## Ag1 Pt2 Zr2 (P4/mbm)
r2SCAN results
permittivity at 633 nm (ε1): 0.90
permittivity at 633 nm (ε2): 15

## C₁₁H₁₅N₃O₄S (P1̄)
r2SCAN+rVV10 results
energy above hull: 306 meV/atom
cohesive energy: 4.57 eV/atom
density: 1.50 g/cm³

## Mn1 Pt5 Si1 (P4/mmm)
r2SCAN results
states at the Fermi level: 0.55 per eV per atom

## In1 Rb5 S4 (P2₁/m)
r2SCAN+rVV10 results
mean Bader basin volume (Rb): 29.2 Å³
mean Bader basin volume (In): 20.2 Å³
mean Bader basin volume (S): 40.3 Å³

## H6 Ir1 Mg1 Tl1 (P312)
r2SCAN results
computed least direct gap with spin-orbit coupling: 2.06 eV

## Mg2TaRh5B2 (P4/mbm)
r2SCAN results
plasma frequency: 2.86 eV
rms Fermi velocity: 4.19 ×10⁵ m/s
resistivity times mean free path: 28.2 ×10⁻¹⁶ Ω m²
lowest plasma frequency: 2.74 eV
highest plasma frequency: 3.08 eV
resistivity times mean free path along best axis: 20.8 ×10⁻¹⁶ Ω m²

## Br6 Mg1 Rb1 Sc1 (P3̄1c)
r2SCAN+rVV10 results
mean Bader basin volume (Rb): 29.4 Å³
mean Bader basin volume (Mg): 5.9 Å³
mean Bader basin volume (Sc): 10.3 Å³
mean Bader basin volume (Br): 40.2 Å³

## GaMoO4 (I41md)
r2SCAN+U results
largest spin moment within a sphere: 0.54 μB
mean spin splitting in the top 1 eV of filled states: 0.033 eV
mean spin splitting in the bottom 1 eV of empty states: 0.10 eV
best other order less best altermagnet: 2.0 meV per magnetic atom

## Cl6 La1 Mg1 Rb1 (P3̄1c)
r2SCAN+rVV10 results
electrons per atom (filled shells, Rb 4p): 6.0
band centre from the valence band top (filled shells, Rb 4p): -7.92 eV
electrons per atom (filled shells, La 5d): 1.5
electrons per atom (filled shells, La 4f): 0.2
band centre from the valence band top (filled shells, La 4f): -0.47 eV
electrons per atom (filled shells, Cl 3p): 5.6

## K2 O5 Rb2 Sb2 (Cm)
r2SCAN shifted to the HSE06 gap results
refractive index at long wavelengths: 1.77
electronic permittivity: 3.12
refractive index at 589 nm: 1.82
birefringence at long wavelengths: 0.073
birefringence at 589 nm: 0.086
Abbe number: 20

## Ga5 Sc6 Zn1 (Cmmm)
r2SCAN results
absorption of a small sphere in water (400 to 700 nm): 13 μm²/μm³
absorption of a small sphere in water (700 to 1350 nm): 3.0 μm²/μm³

## Cr2 Mn7 Zr3 (R3̄m)
r2SCAN results
volume: 16.1 Å³/atom